[OFR2] trigonal YbCdGe [P31m], Cd_Ge⁰ (next to 6 Cd and 3 Yb), relative to the pure elements, supercell of 27 atoms (remark: doubtful: it includes the strain energy of another functional's geometry): E_form = 0.6 eV
[DFT (PBEsol)] trigonal Pt2Ni3Sn4 [P3m1], Ni_Pt⁰ (8-fold site), relative to the pure elements, supercell of 36 atoms: E_form = 0.9 eV
[hybrid DFT (HSE06)] monoclinic Tl2PbHfS4 [C2/c], V_Tl⁰, relative to the pure elements, supercell of 32 atoms (remark: doubtful: it includes the strain energy of another functional's geometry): E_form = 1.5 eV
[hybrid DFT (HSE06)] monoclinic Ir3Cu [C2/m], V_Cu⁰, 36-site supercell, μ_Ir at the Ir-rich limit (remark: doubtful: it includes the strain energy of another functional's geometry): E_form = 1.9 eV
[SOGGA] monoclinic LiTlZnSe2 [C2/m], Zn_Tl⁰, relative to the pure elements, supercell of 30 atoms (remark: doubtful: it includes the strain energy of another functional's geometry): E_form = 1.4 eV
[MACE-MPA-0 (machine-learned potential)] MgHg6Te7 [Cm], neutral Te interstitial, 42-atom cell, from the pure elements: E_form = 1.2 eV
[PET-OMat-S (machine-learned potential)] tetragonal InGaAl2N4 [P-42c], V_Al⁰ (site 1 of 2), relative to the pure elements, supercell of 32 atoms: E_form = 9.1 eV
[SevenNet-l3i5 (machine-learned potential)] MgTiTa2O8 [C2], neutral Ta vacancy (6-fold site), 24-atom cell, from the pure elements: E_form = 15.6 eV
[r2SCAN+rVV10] monoclinic ordered PbS0.625Se0.375 [Pm], V_Se⁰ (site 3 of 3), relative to the pure elements, supercell of 32 atoms (remark: doubtful: it includes the strain energy of another functional's geometry): E_form = 2.6 eV
[AM05] orthorhombic ordered Sn0.25Si0.25Ge0.5 [Pmm2], V_Ge⁰ (site 3 of 6), relative to the pure elements, supercell of 32 atoms (remark: doubtful: it includes the strain energy of another functional's geometry): E_form = 2.2 eV
[DFT (r2SCAN)] tetragonal NiAu4Zn3 [P4/mmm], V_Au⁰ (next to 6 Au and 8 Zn), relative to the pure elements, supercell of 32 atoms: E_form = 0.6 eV
[DFT (PBEsol)] monoclinic CaMg8Al4 [C2/m], Mg_Al⁰, relative to the pure elements, supercell of 26 atoms: E_form = 0.2 eV
[PET-MAD-S 1.6+D3(BJ) (machine-learned potential)] orthorhombic Ba2CdBi2 [Cmc21], V_Cd⁰, relative to the pure elements, supercell of 30 atoms: E_form = 1.5 eV
[r2SCAN+SOC] Hf3Zr3Nb2N8 [C2/m], neutral N vacancy (site 3 of 4), 48-atom cell, from the pure elements (remark: doubtful: it includes the strain energy of another functional's geometry): E_form = 3.6 eV
[SevenNet-0 (machine-learned potential)] tetragonal Zr2MnPt9 [P4/mmm], C_i⁰, relative to the pure elements, supercell of 24 atoms: E_form = 2.4 eV
[rev-vdW-DF2] trigonal Ta2MoSe4Te2 [P3m1], Ta_Mo⁰, relative to the pure elements, supercell of 36 atoms (remark: doubtful: it includes the strain energy of another functional's geometry): E_form = -0.3 eV
[r2SCAN+SOC] rhombohedral ordered W0.125Mo0.875 [R-3m], V_W⁰, 32-site supercell, μ_Mo at the Mo-rich limit (remark: doubtful: it includes the strain energy of another functional's geometry): E_form = 3.2 eV
[DFT-LDA] trigonal BaScIrO6 [P312], Li_i⁰, relative to the pure elements, supercell of 27 atoms (remark: doubtful: it includes the strain energy of another functional's geometry): E_form = -3.2 eV
[hybrid DFT (HSE06)] tetragonal RuCoNi2Si8 [I4/mmm], Ni_Si⁰ (site 2 of 2), relative to the pure elements, supercell of 24 atoms (remark: doubtful: it includes the strain energy of another functional's geometry): E_form = 1.3 eV
[vdW-DF-cx] CsMg4As3 [P4/mmm], neutral Cs vacancy, 32-atom cell, from the pure elements: E_form = 3.8 eV
[SevenNet-l3i5 (machine-learned potential)] trigonal Cd4Zn4SSe7 [P3m1], F_i⁰, relative to the pure elements, supercell of 48 atoms: E_form = -2.0 eV
[DFT (PBEsol)] Ta5W2VC8 [Cm], neutral W vacancy (site 1 of 2), 48-atom cell, from the pure elements: E_form = 2.4 eV
[vdW-DF2] trigonal Ga3Al2BAs6 [P3m1], Ga_As⁰ (site 5 of 6), relative to the pure elements, supercell of 48 atoms (remark: doubtful): E_form = 1.1 eV
[vdW-DF3-opt1] monoclinic HfTeSe4 [C2/m], V_Te⁰, relative to the pure elements, supercell of 36 atoms (remark: doubtful: it includes the strain energy of another functional's geometry): E_form = 1.4 eV
[hybrid DFT (HSE06)] tetragonal Ru6CoCuAl8 [P4/mmm], Co_Ru⁰ (site 3 of 4), relative to the pure elements, supercell of 32 atoms (remark: doubtful: it includes the strain energy of another functional's geometry): E_form = 1.0 eV
[DFT (PBEsol)] tetragonal SrTe2 [I4/mcm], Li_i⁰, 48-site supercell, μ_Te at the Te-rich limit: E_form = -0.4 eV
[r2SCAN+D3(BJ)-ATM+SOC] Cd6HgS5Se2 [R3m], neutral Se vacancy (next to 1 Cd and 3 Hg), 42-atom cell, from the pure elements (remark: doubtful: it includes the strain energy of another functional's geometry): E_form = 1.9 eV
[OFR2] trigonal Mg3Pt2PdGa3 [P31m], V_Pt⁰, relative to the pure elements, supercell of 27 atoms (remark: doubtful: it includes the strain energy of another functional's geometry): E_form = 2.1 eV
[DFT (PBEsol)] BiSbTe3, neutral Te-on-Bi antisite in a sheet, 20-atom cell, from the pure elements: E_form = 1.1 eV
[DFT (PBEsol)] cubic CdO [Pm-3n], V_Cd⁰, 24-site supercell, μ_Cd at the Cd-rich limit: E_form = 4.7 eV
[OFR2] cubic MgY3C [Pm-3m], V_C⁰, relative to the pure elements, supercell of 40 atoms (remark: doubtful: it includes the strain energy of another functional's geometry): E_form = 1.2 eV
[PET-OMAD-S (machine-learned potential)] tetragonal Zr3Pd2In [P4/mmm], V_Pd⁰, relative to the pure elements, supercell of 24 atoms (remark: doubtful: it relaxed to a cell whose proportions differ from the given one's by over 8%): E_form = 2.5 eV